formula & symmetry & method & result \\
\hline
Au$_7$GaBi$_2$ & P$\bar{4}$m2 & r2SCAN & 5d orbital population per Au atom (occupied states) 9.7; mean energy of the filled gold 5d states measured from the Fermi level -4.51 eV; 4s orbital population per Ga atom (occupied states) 1.5; mean energy of the filled gallium 4s states measured from the Fermi level -6.34 eV; 4p orbital population per Ga atom (occupied states) 2.2; mean energy of the filled gallium 4p states measured from the Fermi level -4.01 eV \\
VCuAl$_2$ & P4/mmm & r2SCAN & electric field gradient V$_{zz}$ at V 0.90 ×10²¹ V/m²; η$_Q$(V) 0.00; magnitude of C$_Q$(V) 1.13 MHz; highest nuclear quadrupole resonance frequency of vanadium 0.243 MHz; electric field gradient V$_{zz}$ at Cu 4.20 ×10²¹ V/m²; η$_Q$(Cu) 0.00 \\
IrPt$_4$ & R$\bar{3}$m & r2SCAN & average interband dielectric loss factor ε″ over the 800–2500 nm band 74 \\
NiIrCu$_2$ & C2/m & r2SCAN & ρλ product along the least favorable axis 18.7 ×10⁻¹⁶ Ω m² \\